Simulation summary

Q: What does r²SCAN give for an O vacancy with Mg in place of Hf beside it near the interface of amorphous HfO2 on amorphous SiO2 (1.2 Å into the amorphous HfO2 from interface 1) (remark: one site in one model; a nearby site is lower; a lower state of another sort isn't counted; a lower structure may be missing; not checked against measurements)?
A: The passivation reaction energy (negative if exothermic) exchanging atoms with hcp Mg and hcp Hf (Fermi level at mid-gap of amorphous HfO2) is 1.34 eV.